Computed values

| formula | space group | method | shear modulus G [GPa] | Young modulus [GPa] | expt. |
|---|---|---|---|---|---|
| α-O7V2Zn2 | - | DFT (r2SCAN) | 32 | 81 | - |
| Al2SZr4 | C2/m | DFT (r2SCAN) | 56 | 146 | - |
| AsIrLa | I4_1md | r2SCAN+rVV10 | 37 | 102 | - |
| trirutile Cr2O6W | - | DFT (r2SCAN) | 114 | 295 | - |
| MgMnO4Si | Pnma | r2SCAN+rVV10 | 63 | 163 | - |
| AsS6Sb3 | Pmn2_1 | r2SCAN+rVV10 | 16 | 41 | - |
| 3C-CSi | - | r2SCAN+rVV10 | 203 | 470 | shear modulus 191 GPa (β), Young's modulus 420 GPa (β) |
| Ti4ZnGa3 | Fmmm | DFT (r2SCAN) | 69 | 176 | - |
| CuMn | P4/mmm | DFT (r2SCAN) | 51 | 134 | - |
| ordered Mg0.75Zn0.25S | Pmn2_1 | r2SCAN+rVV10 | 23 | 61 | - |
| MoNb2Ti3 | P2_1/m | DFT (r2SCAN) | 46 | 126 | - |
| N2NaTa | R-3m | r2SCAN+rVV10 | 111 | 267 | - |
| Cd2In9Na3 | Immm | r2SCAN+rVV10 | 16 | 43 | - |
| Fe2Co2Al7 | C2/m | DFT (r2SCAN) | 90 | 222 | - |
| Nb3Mo3Al2 | Pmm2 | DFT (r2SCAN) | 88 | 230 | - |
| La2PSi | C2/m | DFT (r2SCAN) | 28 | 74 | - |
| Bi12O16(AsO4) | I23 | DFT (r2SCAN) | 30 | 76 | - |
| Ag2CdSnTe2Se2 | P1 | r2SCAN+rVV10 | 12 | 34 | - |
| Co7Pd6 | R-3m | DFT (r2SCAN) | 68 | 184 | - |
| In5Te6 | C2/m | r2SCAN+rVV10 | 23 | 59 | - |
| Li2WO4 | Fd-3m | r2SCAN+U | 39 | 99 | - |
| Na3InO3 | P-1 | DFT (r2SCAN) | 21 | 54 | - |
| cubic KO3Os | - | DFT (r2SCAN) | 119 | 301 | - |
| AuBiNa2 | Cmcm | DFT (r2SCAN) | 13 | 34 | - |
| CuIn3Se5 | P1 | DFT (r2SCAN) | 18 | 46 | - |
| BaZn2O3 | Immm | DFT (r2SCAN) | 56 | 146 | - |
| BaZnAsF | P4/nmm | r2SCAN+rVV10 | 33 | 83 | - |
| GdCuO2 | R-3m | DFT (r2SCAN) | 33 | 90 | - |
| Mn3PdS6 | C2/m | DFT (r2SCAN) | 26 | 69 | - |
| Ba2CuGe2O7 | P-42_1m | r2SCAN+U | 35 | 93 | - |
| GeSeS | P21/c | r2SCAN+D4 | 10 | 24 | - |
| CCr2 | P-31m | DFT (r2SCAN) | 123 | 294 | - |